Simulation summary

With r2SCAN, we obtain for CuNiRh (P3m1) (lattice parameters set to CoNiCu values) a D(E) averaged from about 0.2 eV below to about 0.2 eV above E_F of 0.752 states/eV per atom, a mean magnitude of the group velocity on the Fermi surface of 4.286 10⁵ m/s, a spin polarisation in the vicinity of the Fermi level of -37.77 % and a largest atomic spin magnetic moment of 0.713 μB.